Pt₇Ag [Fm3̄m], point defect V_Pt⁰ (next to 12 Pt), 32 atoms per supercell by HSE06 → density of states within about 0.4 eV of the Fermi level 0.814 states/eV per atom
AuAg12Sn6 [R-3], neutral O interstitial, 38-atom cell by r²SCAN+rVV10 → density of states within about 0.4 eV of the Fermi level 0.318 states/eV per atom
Mg₃WN₃ [Cmcm], point defect O_N (site 1 of 2), doped with 16.7% oxygen by PBEsol → density of states within about 0.4 eV of the Fermi level 0.311 states/eV per atom
Au₂CuIn₂Sn [P4̄m2], point defect Pb_In (4-fold site), 1/8 substitution by BEEF-vdW → density of states within about 0.4 eV of the Fermi level 0.375 states/eV per atom
YRh₂NiB [P2/m], point defect O_B, 1/6 substitution by r2SCAN → density of states within about 0.4 eV of the Fermi level 0.366 states/eV per atom
Cu₃Zn [I4/mmm] by PBEsol → density of states within about 0.4 eV of the Fermi level 0.278 states/eV per atom
La₂NiN₂ [I4/mmm], point defect C_N, 1/10 substitution by PBEsol (remark: doubtful: the average over energy may be far from the value at the Fermi level itself, and can even change the other way) → density of states within about 0.4 eV of the Fermi level 0.506 states/eV per atom
Hf2RhAl3 [R-3m], Ge substituting for Al, 8.33% Ge by SCAN+rVV10 → density of states within about 0.4 eV of the Fermi level 0.688 states/eV per atom
6H-BaRuO₃ [P6₃/mmc], point defect Fe_Ru (site 2 of 2), 1/6 substitution by PBEsol → density of states within about 0.4 eV of the Fermi level 0.517 states/eV per atom, spin polarisation near the Fermi level 1.72 %, net spin moment of the cell 5.966 μB, largest spin moment on one atom 3.413 μB
ordered W₅Ge₀.₅Si₂.₅ [C2] by HISS → density of states within about 0.4 eV of the Fermi level 0.422 states/eV per atom
antiperovskite Co₃AlC, point defect Si_Al, doped with 12.5% silicon by SOGGA → density of states within about 0.4 eV of the Fermi level 0.726 states/eV per atom
V₆IrGe [Pm3̄], point defect v_Ir⁰, 32 atoms per supercell by PBEsol → density of states within about 0.4 eV of the Fermi level 1.111 states/eV per atom
Ta₄MoSi₃C₈ [P3m1], point defect B_C (site 4 of 8), 1/24 substitution by HSE06 → density of states within about 0.4 eV of the Fermi level 0.320 states/eV per atom
Zr₃S₂Te₄ [P3m1], point defect Se_S (site 1 of 2), doped with 25% selenium by HSE12s → density of states within about 0.4 eV of the Fermi level 0.157 states/eV per atom
SnGe11 [Pm], neutral O interstitial, 24-atom cell by optPBE-vdW → density of states within about 0.4 eV of the Fermi level 0.058 states/eV per atom
Hf₃TaSe₈ [P3̄m1], point defect V_Se⁰ (site 3 of 4), 36 atoms per supercell by SOGGA11 → density of states within about 0.4 eV of the Fermi level 0.384 states/eV per atom